Computed values

Formula & Case & Method & Remark & Result \\
\hline
SiH$_{3}$Cl* → SiH$_{2}$Cl* + H* elementary reaction on Si-terminated IrSi ((011) facet, axes b < a < c) with an Ir precoverage of 19.1 per nm² & 1.57 nm² cell & harmonic transition-state theory on r2SCAN+rVV10//rev-vdW-DF2 & the same calculation in rev-vdW-DF2 missed its lab check on clean surfaces' barriers; an adsorbed state may be short-lived; the saddle is mainly another motion than the bond's breaking & log10 of the reverse rate coefficient in s⁻¹ per surface site at 300 °C, for unit coverages of the reacting species -6.3 \\
Si$_{2}$H$_{6}$(ads) → SiH$_{3}$SiH$_{2}$(ads) + H(ads) on Si-terminated CoSi$_{2}$(111), PF$_{3}$-precovered at 1.8 nm⁻² & 1.12 nm² cell & r2SCAN+rVV10//rev-vdW-DF2 & not checked against measurements; an adsorbed state may be short-lived & surface reaction energy ΔE, each adsorbate in its own cell -1.27 eV \\